Computed values

formula	case	method	result
H-terminated Si(110) (one H per top-layer Si atom)	reaction Si2H6 → SiH2(SiH3)* + H* (opening one of the surface's Si-Si bonds), 1.25 nm² cell	r2SCAN+rVV10	Si-Si separation at the saddle point (bond formed in the reaction) 2.45 Å; dTS(H–Si) of the bond formed in the reaction 1.80 Å; Si–H separation at the saddle point for the bond that breaks 1.95 Å; transition-state distance of the cleaved Si-Si bond 2.50 Å; lower bound on the saddle-point imaginary frequency 640 cm-1
adsorbate-free Si(001)-2×1 with one Ge atom on the nearest crystallographically similar top site not bonded to the site	reaction Si2H6(g) → Si2H5* + H* (dissociative adsorption) at the two atoms of one dimer (bare Si and bare Si), 2.36 nm² cell	r2SCAN+rVV10	R(Si-Si) in the transition-state geometry, new bond 2.91 Å; transition-state interatomic distance of the H–Si bond made in the reaction 1.62 Å; transition-state interatomic distance of the Si–H bond broken in the reaction 1.69 Å; minimum possible magnitude of the imaginary frequency at the saddle point 139 cm-1
clean Si(001)-2×1, with one C atom just under the site	reaction Si2H6(g) → Si2H5* + H* (dissociative adsorption) at the two atoms of one dimer (bare Si and bare Si), 2.36 nm² cell	r2SCAN+rVV10	R(Si-Si) in the transition-state geometry, new bond 2.96 Å; transition-state interatomic distance of the H–Si bond made in the reaction 1.62 Å; transition-state interatomic distance of the Si–H bond broken in the reaction 1.69 Å; minimum possible magnitude of the imaginary frequency at the saddle point 119 cm-1